Calculated properties

The reaction N-H* + Ru(PhEt)(Et-chd) → N-Ru(Et-chd)(PhEt·H)* (Ru(PhEt)(Et-chd) = (1-ethyl-1,4-cyclohexadiene)(ethylbenzene)ruthenium) on amorphous Si3N4 with 4.3 × 10¹⁴ F/cm² and 4.3 × 10¹⁴ NH/cm² (1.16 nm² cell) was studied in HSE06-D3(BJ)//r²SCAN+rVV10 (remark: r2SCAN+rVV10 missed its lab check on barriers; a higher saddle may lie on the way; a lower path may exist; its edge-sharing tetrahedra may be unusually reactive; one patch of a glass that a learned potential made; the slab has a lower form), where its ETS relative to the separated reactants equals 1.43 eV.
Within r²SCAN+rVV10, the reaction Mo(PhEt)(PhEt·H)* + H2 → Mo(PhEt·H)(H2)* + PhEt on a-Al2O3 (7.2 OH/nm²) bearing O-Mo(PhEt)(PhEt·H)* formed by O-H* + Mo(PhEt)2 → O-Mo(PhEt)(PhEt·H)* (2.22 nm² cell) (remark: not checked against measurements; a lower path may exist; one patch of a glass that a learned potential made; the slab has a lower form) is found to have a transition-state energy relative to the adsorbed state of 1.15 eV and an ETS relative to the separated reactants of 1.09 eV.
Within transition-state theory on ωB97M-V//r²SCAN+rVV10, the reaction O-H* + Hf(NMe2)4 → O-Hf(NMe2)3* + HNMe2 (Hf(NMe2)4 = tetrakis(dimethylamido)hafnium) at a full inhibitor layer of FC6H4NH2 (bound by FC6H4NH2 + OH* → C6H5NF* + H2O; 3.3 per nm²) on a-HfO2 with a surface OH coverage of 6.7 per nm² (1.19 nm² cell, gas at 10 Pa) (remark: not checked against measurements; a surface atom is drawn up, over an unknown barrier; from a constrained structure, not a true saddle; one patch of a glass that a learned potential made; the inhibitors move aside, over an unknown barrier; with estimated vibrations) is found to have an Arrhenius Ea of the reaction from the adsorbed state at 250 °C of 0.91 eV, a log10 of the forward rate constant from the adsorbed state (s⁻¹) at 250 °C of 1.2, a log10 of the backward rate constant (s⁻¹) at 250 °C of 7.2 and a log10 of the reactive sticking coefficient at 250 °C of -10.0.
Within transition-state theory on r²SCAN+rVV10, the reaction [C4H9S]* + Mo(C6H6)2 → [C4H9S]Mo(C6H6)* + C6H6 at a full inhibitor layer of butanethiol (bound by BuSH → C4H9S* + ½ H2; 6.1 per nm²), less one molecule per cell, on clean W(110) surface (1.48 nm² cell, gas at 10 Pa) (remark: not checked against measurements; a spectator ligand has slipped on or left its metal; a structure isn't fully relaxed; from a constrained structure, not a true saddle; the reference layer relaxed to a lower form; the separated products may be too high; the top is only an upper limit; the top may be a constrained point on the way into the layer; with estimated vibrations) is found to have a common logarithm of the net per-site reaction rate in s⁻¹ at 150 °C, competition from other reactions ignored of -37.9, a common logarithm of the net per-site reaction rate in s⁻¹ at 250 °C, competition from other reactions ignored of -30.8 and a common logarithm of the net per-site reaction rate in s⁻¹ at 350 °C, competition from other reactions ignored of -25.9.
The reaction Si(nPr)(OMe)3 → Si(nPr)(OMe)2* + OMe* (with one of the surface's OH pulled off it and onto the Si in the product's settled form, so that the unit has no bond to the surface; Si(nPr)(OMe)3 = trimethoxy(propyl)silane) on Cu2O(100) with 5.6 bridging OH per nm² (a model of copper's native oxide) (1.43 nm² cell, gas at 10 Pa) was studied in transition-state theory on rev-vdW-DF2//r²SCAN+rVV10 (remark: this method missed its lab check on sticking probabilities; a lower path may exist; with estimated vibrations), where its log10 of the forward rate constant from the adsorbed state (s⁻¹) at 250 °C equals -0.5.
Tetrakis(dimethylamido)hafnium adsorbed on a full inhibitor layer of butanal (bound by butanal → C4H7O* + ½ H2; 5.4 per nm²), less one molecule per cell, on clean Pt(111) surface (1.67 nm² cell) was studied in rev-vdW-DF2//r²SCAN+rVV10 (remark: not checked against measurements; the reference layer relaxed to a lower form), where its E_ads of the molecule (negative = bound) equals -0.54 eV.
The reaction HfCl4 → HfCl3* + Cl* at a full inhibitor layer of phenol (bound by phenol → C6H5O* + ½ H2; 4.7 per nm²), less one molecule per cell, on clean Cu(111) surface (1.48 nm² cell, gas at 10 Pa) was studied in transition-state theory on rev-vdW-DF2//r²SCAN+rVV10 (remark: not checked against measurements; from a constrained structure, not a true saddle; the inhibitors move aside, over an unknown barrier; the product can fall back, so it assumes a further step that takes 1 s; with estimated vibrations), where its common logarithm of the net per-site reaction rate in s⁻¹ at 150 °C, competition from other reactions ignored equals -14.4, its common logarithm of the net per-site reaction rate in s⁻¹ at 250 °C, competition from other reactions ignored equals -13.9 and its common logarithm of the net per-site reaction rate in s⁻¹ at 350 °C, competition from other reactions ignored equals -13.6.
The reaction Si-H* + RuO4 → Si-(RuO4·H)* on α-cristobalite SiO2(101) with 4.9 Si-H per nm² (1.63 nm² cell, gas at 10 Pa) was studied in transition-state theory on optB88-vdW//r²SCAN+rVV10 (remark: r2SCAN+rVV10 missed its lab check on sticking probabilities; a lower, reacted state exists), where its common logarithm of the net per-site reaction rate in s⁻¹ at 150 °C, competition from other reactions ignored equals -0.3, its common logarithm of the net per-site reaction rate in s⁻¹ at 250 °C, competition from other reactions ignored equals -0.1, its common logarithm of the net per-site reaction rate in s⁻¹ at 350 °C, competition from other reactions ignored equals 0.1 and its common logarithm of the net per-site reaction rate in s⁻¹ at 450 °C, competition from other reactions ignored equals 0.3.
Within transition-state theory on r²SCAN+rVV10, HfCl4 adsorbed on a full inhibitor layer of aniline (bound by aniline → C6H6N* + ½ H2; 3.4 per nm²), less one molecule per cell, on bare WC(0001), ending in W (0.88 nm² cell) (remark: not checked against measurements; the layer has a lower form; with estimated vibrations) is found to have an Arrhenius activation energy of molecular desorption at 250 °C of 1.86 eV, a log10 of the frequency factor for molecular desorption in s⁻¹ at 250 °C of 17.5, a log10 of the rate coefficient for molecular desorption in s⁻¹ at 150 °C of -4.6, a log10 of the rate coefficient for molecular desorption in s⁻¹ at 250 °C of -0.3 and a log10 of the rate coefficient for molecular desorption in s⁻¹ at 350 °C of 2.5.
The reaction O-H* + RuO4 → O-RuO3(OH)* on GaN(0001) with 0.75 ML OH + 0.25 ML H2O on the surface Ga atoms (1.05 nm² cell, gas at 10 Pa) was studied in transition-state theory on HSE06-D3(BJ)//r²SCAN+rVV10 (remark: r2SCAN+rVV10 missed its lab check on sticking probabilities; a higher saddle may lie on the way; a lower path may exist; its electronic state is in doubt; other bonds change too; the polar slab has an unscreened field; the product can fall back, so it assumes a further step that takes 1 s; the slab has a lower form), where its common logarithm of the net per-site reaction rate in s⁻¹ at 150 °C, competition from other reactions ignored equals -18.6, its common logarithm of the net per-site reaction rate in s⁻¹ at 250 °C, competition from other reactions ignored equals -17.5, its common logarithm of the net per-site reaction rate in s⁻¹ at 350 °C, competition from other reactions ignored equals -16.8 and its common logarithm of the net per-site reaction rate in s⁻¹ at 450 °C, competition from other reactions ignored equals -16.3.
The reaction Ru(EtCp)2 → C14H17Ru* + H* (by C-H scission; Ru(EtCp)2 = bis(ethylcyclopentadienyl)ruthenium) at a full inhibitor layer of bis(dimethylamino)dimethylsilane (bound by SiMe2(NMe2)2 + H* → SiC4H12N* + C2H7N; 1.9 per nm²) on disordered RuO2 layer on Ru(0001), with 3.8 OH per nm² (a model of ruthenium's native oxide) (1.57 nm² cell, gas at 10 Pa) was studied in transition-state theory on rev-vdW-DF2//r²SCAN+rVV10 (remark: not checked against measurements; an unconfirmed saddle; its electronic state is in doubt; one patch of a glass that a learned potential made; with estimated vibrations), where its log10 of the forward rate constant from the adsorbed state (s⁻¹) at 250 °C equals -17.0.
The reaction O-H* + MoO2Cl2 → O-MoO2Cl* + HCl at a full inhibitor layer of (dimethylamino)trimethylsilane (bound by SiMe3(NMe2) + H* → SiC3H9* + C2H7N; 2.3 per nm²) on hydroxylated rutile SnO2(110) with terminal and bridging OH at 4.7 and 4.7 per nm² respectively (1.29 nm² cell, gas at 10 Pa) was studied in transition-state theory on r²SCAN+rVV10 (remark: not checked against measurements; from a constrained structure, not a true saddle; sensitive to the slab's thickness; the products lie above the transition state; with estimated vibrations), where its Arrhenius Ea of the reaction from the adsorbed state at 400 °C equals 0.54 eV, its log10 of the frequency factor for reaction of the adsorbed molecule in s⁻¹ at 400 °C equals 12.5, its log10 of the forward rate constant from the adsorbed state (s⁻¹) at 400 °C equals 8.5 and its log10 of the reactive sticking coefficient at 400 °C equals -8.6.